Compound & Method & Remark & Energy change of the surface reaction, each species adsorbed on its own [eV] \\
\hline
loss of one H atom from adsorbed CNH to the Ru(10-11) surface, leaving CN* and H* & RPBE//rev-vdW-DF2 & not checked against measurements & -0.28 \\
the reaction SiBr3* → SiBr2* + Br* on Mo(111) & r²SCAN+rVV10//rev-vdW-DF2 & not checked against measurements & -1.05 \\